| crystal | space group | system | method | result |
|---|---|---|---|---|
| Ta3NbW4 | I4mm | - | GGA-PBEsol | N(E) within ~0.4 eV of E_F 0.674 states/eV per atom; mixing enthalpy with respect to P4/nmm NbW and P4/nmm TaW -0.331 meV atom⁻¹ |
| KTe | P6₃/mmc, no. 194 | (112̄0) slab, film thickness 5.6 Å | HSE | theoretical energy band gap 1.86 eV |
| CaRh₆Ge₃Sb | P6̄m2, no. 187 | neutral B at an interstitial site, calculated in a cell of 33 atoms | GGA-PBEsol | N(E) within ~0.4 eV of E_F 0.393 states/eV per atom |
| In8Sn | I4/mmm | - | LDA | N(E) within ~0.2 eV of E_F 0.453 states/eV per atom |
| V₈Ga₂C₃N₃ | P3̄m1, no. 164 | Ta substituting for vanadium (next to 3 N), dopant: Ta, 4.17% | r²SCAN | a 2.929 Å; lattice constant c 22.30 Å; average of the 3 shortest interatomic distances from the doping site 2.067 Å; relative change in mean atomic volume 0.914 % |
| CaZrSi₂O₇ | C2, no. 5 | Bi substituting for Si, 1 out of 6 | r2SCAN+D3(BJ)-ATM | ΔE_sub 7.96 eV |
| Co₂NiGa | P4/mmm, no. 123 | - | GGA-PBEsol | N(E) within ~0.4 eV of E_F 1.235 states/eV per atom; DOS spin polarization near E_F -66.37 %; maximum local spin moment 1.365 Bohr magnetons; magnetocrystalline anisotropy energy E_MCA (positive favors an easy axis) 0.006 meV atom⁻¹; MCA energy density (+ easy axis, − easy plane) 0.088 MJ/m³; local orbital moment on the most magnetic species 0.078 Bohr magnetons |
| Sc₄RhAu₂Ag | R3̄m, no. 166 | (112̄0) slab, film thickness 4.7 Å | r²SCAN | work function 3.46 eV |